We ran r²SCAN on a (010) slab of Pb<sub>3</sub>SeTe<sub>2</sub> [C2/c, #15] (13.4 Å thick film) and found that its ionization potential is 4.88 eV.

When a sheet of Ag2TeI6 [P-31m] (1 layer) is calculated with MGGAC, the ionization potential is 6.41 eV.

When a (11-20) slab of KScO<sub>2</sub> [P6<sub>3</sub>/mmc, #194] (8.0 Å thick film) is calculated with LDA, the ionization potential is 3.54 eV.

When a (100) slab of CsRbOsO<sub>4</sub> [I-4, #82] (6.6 Å thick film) is calculated with r²SCAN, the ionization potential is 3.71 eV.

When a sheet of In2TeS is calculated with r²SCAN (remark: doubtful), the ionization potential is 5.94 eV.

We ran PBEsol on a (100) slab of AuInTe<sub>2</sub> [P2<sub>1</sub>, #4] (6.8 Å thick film) and found that its ionization potential is 5.40 eV.

When a (100) slab of IrAsTe [P2<sub>1</sub>/c, #14] (12.4 Å thick film) is calculated with HISS+SOC, the ionization potential is 5.29 eV.

We ran EV93 on a (11-20) slab of CdInPSe [R3m, #160] (10.5 Å thick film) and found that its ionization potential is 5.18 eV.